First-principles data

CoLi₂O₄Ti (P2/c); r2SCAN+U; magnetization M 0.0 μ_B/atom
SiNF (Pmn21); optB86b-vdW; magnetization M 0.0 μ_B/atom
CoN₂Sr₂ (I4/mmm); r²SCAN; magnetization M 0.0 μ_B/atom
MnBr2 (C2/m); r2SCAN+rVV10; magnetization M 0.0 μ_B/atom
AlNaS₂ (R3̄m); HSE06; magnetization M 0.0 μ_B/atom
Rb2NaTlW2O8 (P-3m1); HSE06; magnetization M 0.0 μ_B/atom
potassium perchlorate (KClO₄) (Pnma); HSE06; magnetization M 0.0 μ_B/atom
Ba₄Bi₂O (I4mm); r²SCAN; magnetization M 0.0 μ_B/atom
GdMg5Bi4 (P-3m1); r2SCAN+rVV10 (remark: the magnetic order is undecided); magnetization M 0.0 μ_B/atom
GaTaO4 (Pnc2); r2SCANh; magnetization M 0.0 μ_B/atom
FeLiO₄Tc (Imma); HSE06; magnetization M 1.1 μ_B/atom
AgF₆Ir (R3̄); r²SCAN; magnetization M 0.2 μ_B/atom